DFT results

| Compound | Symmetry | Theory | Result |
|---|---|---|---|
| Th2BaS5 | P2_1/c | r²SCAN with spin–orbit coupling | SOC-induced valence-band spin splitting 0.00 meV; linear-in-k valence-band spin-splitting parameter 0.00 eV Å; conduction-band spin splitting Δc 0.00 meV; spin-splitting strength α in the conduction band 0.00 eV Å |
| C2H10Cl2N2O | P2_1/c | r²SCAN with spin–orbit coupling | SOC-induced valence-band spin splitting 0.00 meV; linear-in-k valence-band spin-splitting parameter 0.00 eV Å; conduction-band spin splitting Δc 0.00 meV; spin-splitting strength α in the conduction band 0.00 eV Å |
| U3MgRb4O12 | Im-3m | r²SCAN with spin–orbit coupling | SOC-induced valence-band spin splitting 0.00 meV; linear-in-k valence-band spin-splitting parameter 0.00 eV Å; conduction-band spin splitting Δc 0.00 meV; spin-splitting strength α in the conduction band 0.00 eV Å |
| C11H14N2OS | P-1 | r²SCAN with spin–orbit coupling | SOC-induced valence-band spin splitting 0.00 meV; linear-in-k valence-band spin-splitting parameter 0.00 eV Å; conduction-band spin splitting Δc 0.00 meV; spin-splitting strength α in the conduction band 0.00 eV Å |
| ordered SnSe0.5S1.5 | Cm | r²SCAN with spin–orbit coupling | SOC-induced valence-band spin splitting 0.00 meV; linear-in-k valence-band spin-splitting parameter 0.07 eV Å; conduction-band spin splitting Δc 4 meV |
| Ba3Lu2MoO9 | P-3m1 | r²SCAN with spin–orbit coupling | SOC-induced valence-band spin splitting 0.00 meV; linear-in-k valence-band spin-splitting parameter 0.00 eV Å; conduction-band spin splitting Δc 0.00 meV; spin-splitting strength α in the conduction band 0.00 eV Å |
| RbLiHfS3 | Cmcm | r²SCAN with spin–orbit coupling | SOC-induced valence-band spin splitting 0.00 meV; linear-in-k valence-band spin-splitting parameter 0.00 eV Å; conduction-band spin splitting Δc 0.00 meV; spin-splitting strength α in the conduction band 0.00 eV Å |
| CaKSbI6 | P312 | r²SCAN with spin–orbit coupling | SOC-induced valence-band spin splitting 130 meV; conduction-band spin splitting Δc 230 meV |
| TlNaBr4 | Cmcm | r²SCAN with spin–orbit coupling | SOC-induced valence-band spin splitting 0.00 meV; linear-in-k valence-band spin-splitting parameter 0.00 eV Å; conduction-band spin splitting Δc 0.00 meV; spin-splitting strength α in the conduction band 0.00 eV Å |
| Ca4N2ClF | R-3m | r²SCAN with spin–orbit coupling | SOC-induced valence-band spin splitting 0.00 meV; linear-in-k valence-band spin-splitting parameter 0.00 eV Å; conduction-band spin splitting Δc 0.00 meV; spin-splitting strength α in the conduction band 0.00 eV Å |
| BiCaF5 | C2/c | r²SCAN with spin–orbit coupling | SOC-induced valence-band spin splitting 0.00 meV; linear-in-k valence-band spin-splitting parameter 0.00 eV Å; conduction-band spin splitting Δc 0.00 meV; spin-splitting strength α in the conduction band 0.00 eV Å |
| CsNa(ClO4)2 | R-3m | r²SCAN with spin–orbit coupling | SOC-induced valence-band spin splitting 0.00 meV; linear-in-k valence-band spin-splitting parameter 0.00 eV Å; conduction-band spin splitting Δc 0.00 meV; spin-splitting strength α in the conduction band 0.00 eV Å |
| BaGe2P2 | P4_2mc | r²SCAN with spin–orbit coupling | SOC-induced valence-band spin splitting 0.00 meV; conduction-band spin splitting Δc 6 meV |
| Au2SrSiSe4 | I222 | r²SCAN with spin–orbit coupling | SOC-induced valence-band spin splitting 22 meV; linear-in-k valence-band spin-splitting parameter 0.29 eV Å; conduction-band spin splitting Δc 0.00 meV; spin-splitting strength α in the conduction band 0.20 eV Å |
| Rh2BaGe4S6 | Pbca | r²SCAN with spin–orbit coupling | SOC-induced valence-band spin splitting 0.00 meV; linear-in-k valence-band spin-splitting parameter 0.00 eV Å; conduction-band spin splitting Δc 0.00 meV; spin-splitting strength α in the conduction band 0.00 eV Å |
| InMgRbBr6 | P-31c | r²SCAN with spin–orbit coupling | SOC-induced valence-band spin splitting 0.00 meV; linear-in-k valence-band spin-splitting parameter 0.00 eV Å; conduction-band spin splitting Δc 0.00 meV; spin-splitting strength α in the conduction band 0.00 eV Å |